First-principles data

Rh2CuAl8 (C2/m), Ge substitutional on Al (13-fold site), 1 of 24 replaced / PBEsol / density of states N(E) averaged over approximately E_F ± 0.4 eV: 0.277 states/eV per atom
Ge2Sn3C3 (Pm) / r2SCAN / mean atomic volume: 17.9 Å^3/atom
TiMoAl2 (Imm2) / OFR2 / density of states N(E) averaged over approximately E_F ± 0.2 eV: 0.705 states/eV per atom / average v_F: 2.644 10⁵ m/s
ordered Cd0.5Hg0.5S (Pna21), Cu substitutional on Hg, 1 of 8 replaced / r2SCAN / lattice parameter a: 7.148 Å / b-axis lattice constant: 8.272 Å / unit cell dimension c: 6.780 Å / mean dopant-site bond length (CN = 4): 2.308 Å / atomic volume change ΔΩ/Ω_0: -2.569 %
CdSnPAs (I212121) / PBEsol (remark: doubtful: it relaxed to a cell whose proportions differ from the given one's by over 8%) / calculated electronic gap between occupied and empty levels: 0.000 eV
SrRu2O6 (P-31m), (11-20) surface, 5.2 Å film / PBEsol / conduction band minimum below the vacuum level: 4.72 eV
SrAu3 (R-3m) / PBEsol (remark: without LO-TO splitting) / highest phonon wavenumber at q = 0 (without LO–TO splitting): 142 1/cm
ZrTi4Co (P4/mmm) / PBEsol / c13: 100.6 GPa / c33: 151.7 GPa / c44: 56.08 GPa / largest single-site spin moment (m_max): 0.353 μB / VRH Poisson's ratio: 0.331 / polycrystalline longitudinal elastic wave velocity v_l: 5.691 km s⁻¹
NbNi4P2 (001) (P42/mnm), 5.3 Å thick layer / PBEsol+DMFT / largest persistent d-electron local moment in the paramagnet: 0.177 μB / largest instantaneous d-electron local moment: 1.750 μB / quasiparticle mass enhancement: 1.407
barium trisulfide (100) (Aea2), 13.7 Å thick layer / HSE06 / conduction band minimum below the vacuum level: 2.68 eV
zinc blende indium phosphide, Hf substitutional on In, 1 of 16 replaced / HSE06 (remark: doubtful: the moment doesn't fit the electron count, so bands are partly filled on this k-mesh) / calculated maximum gap around the Fermi energy: 1.611 eV / calculated electronic gap between occupied and empty levels: 0.000 eV / total spin moment per cell: 0.750 μB / largest single-site spin moment (m_max): 0.313 μB; vs lab value: undoped InP (F-43m): band gap 1.42 eV
BaAuSn (11-20) (P63/mmc), 7.0 Å thick layer / r2SCAN+SOC (remark: doubtful) / density of states N(E) averaged over approximately E_F ± 0.2 eV: 1.038 states/eV per atom
ordered PtS1.5Se0.5 (P2/m), two-dimensional (2D) nanosheet, layer count 2 / optB88-vdW / conduction band minimum below the vacuum level: 4.83 eV
MgTiPd14 (P4/mmm), neutral O interstitial, 32-atom cell / PBEsol / density of states N(E) averaged over approximately E_F ± 0.4 eV: 1.071 states/eV per atom
Pb4GeTe5 (I4) / r2SCAN+rVV10 / directional harmonic mean hole mass ⟨1/m_h*⟩⁻¹: 0.156 m_0
Ta2Mo4B3C (Amm2) / LDA / calculated band gap: 0.00 eV